r2SCAN run on hexagonal Ni₃Sn, element: Sn finished: ¹¹⁹Sn ΔδIS (max − min over sites) = 0.00 mm/s, peak separation of the ¹¹⁹Sn quadrupole doublet = 0.11 mm/s